Computed values

When IrAs3O9 (P-1, no. 2) is calculated with r2SCAN, the energy separation ΔE to the next valence band is 0.03 eV.

When Li6CdI8 (Fm-3m) is calculated with r2SCAN+rVV10, the energy separation ΔE to the next valence band is 0.00 eV.

When AuGa5Te8 (C2, no. 5) is calculated with r2SCAN+rVV10, the energy separation ΔE to the next valence band is 0.04 eV.

When NaLiCeS3 (P21/m, no. 11) is calculated with r2SCAN, the energy separation ΔE to the next valence band is 0.12 eV.

We ran r2SCAN+rVV10 on C10H14O4 (C2, no. 5) and found that its energy separation ΔE to the next valence band is 0.02 eV.

We ran r2SCAN+rVV10 on ScInGeBr6 (P312, no. 149) and found that its energy separation ΔE to the next valence band is 1.14 eV.

We ran r2SCAN+rVV10 on Cs2CuSbBr6 (Fm-3m) and found that its energy separation ΔE to the next valence band is 0.55 eV.

When La3ScSe6 (Cmc21, no. 36) is calculated with r2SCAN+rVV10, the energy separation ΔE to the next valence band is 0.00 eV.

When C4H12FeN10S4 (P-1, no. 2) is calculated with r2SCAN+rVV10, the energy separation ΔE to the next valence band is 0.06 eV.

We ran r2SCAN+rVV10 on Cs2Rb2OI2 (I4/mmm) and found that its energy separation ΔE to the next valence band is 0.00 eV.

We ran r2SCAN+rVV10 on Pb9TiO11 (P4, no. 75) and found that its energy separation ΔE to the next valence band is 0.23 eV.

We ran r2SCAN+rVV10 on Ca3MgTe4 (Cmmm, no. 65) and found that its energy separation ΔE to the next valence band is 0.00 eV.